Simulation summary

| Crystal | Space group | System | Functional | Result |
|---|---|---|---|---|
| Ca2CoNiN2 | P42/mnm, #136 | carbon substituting for nitrogen (CN), 1 in 8 | DFT-PBEsol | density of states N(E) averaged over approximately EF ± 0.4 eV 0.452 states/eV per atom; DOS spin polarization near EF -2.72 %; total spin moment per cell 1.911 μB; largest atomic spin magnetic moment 0.578 μB |
| CaPtAl2 | R3m, #160 | - | vdW-DF3-opt2 | density of states N(E) averaged over approximately EF ± 0.4 eV 0.415 states/eV per atom |
| Ti4Co3IrGe4 | Pm, #6 | - | MS0 | density of states N(E) averaged over approximately EF ± 0.4 eV 0.674 states/eV per atom |
| pyrite-type palladium diselenide | - | lead substituting for palladium (PbPd), 1 in 8 | MS2 | density of states N(E) averaged over approximately EF ± 0.4 eV 0.542 states/eV per atom |
| VCu5 | P2/m, #10 | - | LAK | density of states N(E) averaged over approximately EF ± 0.4 eV 0.499 states/eV per atom; DOS spin polarization near EF 19.00 %; largest atomic spin magnetic moment 2.027 μB |
| La2Ag4InGa3 | P-4m2, #115 | tin substituting for indium (SnIn), 1 in 4 | DFT-r2SCAN | density of states N(E) averaged over approximately EF ± 0.4 eV 0.546 states/eV per atom |
| hexagonal titanium diboride | - | cadmium substituting for titanium (CdTi), 1 in 8 | rMS-RPBEl | density of states N(E) averaged over approximately EF ± 0.4 eV 0.175 states/eV per atom |
| Nb3Si2 | P4/mbm, #127 | lithium substituting for silicon (LiSi), 4.17% Li | DFT-PBEsol | density of states N(E) averaged over approximately EF ± 0.4 eV 0.535 states/eV per atom |